{"compound": "Ti2Cr2CN3", "space_group": "Cmm2, no. 35", "system": "2:2 superlattice", "method": "PBEsol", "avg. distance from Cr to its 6 NNs [Å]": 2.057}